Calculations on trigonal Pt2RuTiSi5 (P3m1, #156) with MS2 yield a computed band gap of 0.00 eV.